DFT results

1. LuPd3 (space group Pm-3m): DFT (r2SCAN) shear modulus G 57.1 GPa, tensile modulus 152 GPa, negative ratio of transverse to axial strain 0.33, mass per unit volume 12.4 g/cm^3, modulus of hydrostatic compression 149 GPa, universal anisotropy 0.99
2. Ag4Ca5 (space group C2/m): DFT (r2SCAN) C11 46.1 GPa, C12 25.3 GPa, C13 27.3 GPa, C22 44.6 GPa, C23 30.3 GPa, C33 37.5 GPa